Computed values

Task: estimate the DFT-PBEsol result for the band of the Si-O stretch of OH bonded to Ru and Si (one mode per cell) at the reacting site after the step O-Ru(C5H5)* + HCOOH → O-Ru(O2CH)* + CpH (earlier: RuCp2 binds at O-H and loses Cp as CpH) on α-cristobalite SiO2(101) surface with 4.9 single silanol groups per nm² (1.6 nm² cell) (remark: the product may have lower forms).
Answer: average length of the stretching bonds 1.693 angstrom